DFT results

crystal; case; functional; remark; result
gaseous Sc(OH)(OEt)2; name: diethoxo(hydroxo)scandium; ωB97M-V without VV10//ωB97X-D3(BJ); -; permanent dipole moment (PDM) 0.35 D
gaseous WO(OH)(SH)Cl2; -; ωB97X-D3(BJ); -; electric dipole magnitude 2.34 D
gaseous MoH(N(CH3)2)(EtCp)2; -; ωB97X-D3(BJ); -; electric dipole magnitude 1.72 D
gaseous Fe(C17H29)(C17H23) (C17H29 has SMILES CC(C)(C)c1cc(C(C)(C)C)[c-](C(C)(C)C)c1, C17H23 has SMILES CC(C)(C)c1c[c-](C(C)(C)C)c2ccccc12); from the crystal structure (P21/c, Z = 4, primitive cell); rev-vdW-DF2; -; "magnitude of the molecular dipole 0.71 D; average Fe-C bond distance 2.087 Å"
gaseous Al(CH3CH2O)F2; -; ωB97X-D3(BJ); -; electric dipole magnitude 2.44 D
gaseous RhH(CH2CHCH2)(SH)(CO); -; ωB97X-D3(BJ); -; electric dipole magnitude 3.81 D
gaseous Al3(C5Me5)3H6; from the crystal with space group Pna21, 4 formula units per primitive cell; rev-vdW-DF2; -; "magnitude of the molecular dipole 1.18 D; average Al-C bond distance 2.299 Å"
gaseous W(OH)2Br3; -; ωB97X-D3(BJ); -; electric dipole magnitude 2.04 D
gaseous AlMe2(iPr-amd); name: (N,N'-diisopropylacetamidinato)dimethylaluminium; ωB97M-V without VV10//ωB97X-D3(BJ); -; permanent dipole moment (PDM) 3.96 D
gaseous Y(C12H19N2)3 (C12H19N2 has SMILES CC(C)N=C(C#CC1CC1)[N-]C(C)C); from the crystal with space group P-1, 2 formula units per primitive cell, hypothetical packing copied from the Ho analogue, an ordered model of a disordered crystal; rev-vdW-DF2; -; "magnitude of the molecular dipole 1.48 D; average Y-N bond distance 2.367 Å"
gaseous Pt(OOH)Cl(CO)2; -; ωB97X-D3(BJ); -; electric dipole magnitude 4.86 D
gaseous Nd(C5H4SiMe3)3 (C5H4SiMe3 has SMILES C[Si](C)(C)c1cc[cH-]c1); from the crystal with space group Pbca, 8 formula units per primitive cell; rev-vdW-DF2; -; "magnitude of the molecular dipole 1.18 D; average Nd-C bond distance 2.786 Å"
gaseous CrO2(SiHCl2)Cl; -; ωB97X-D3(BJ); a species has a lower, rearranged form; electric dipole magnitude 1.01 D
gaseous Ta(SiHClCH3)(CH3)2Cl2; -; ωB97X-D3(BJ); -; electric dipole magnitude 1.39 D
gaseous Nb(NH2)Cl4; -; ωB97X-D3(BJ); -; electric dipole magnitude 2.42 D
gaseous LaCl2(NiPr2); name: dichloro(diisopropylamido)lanthanum; ωB97M-V without VV10//ωB97X-D3(BJ); -; permanent dipole moment (PDM) 4.36 D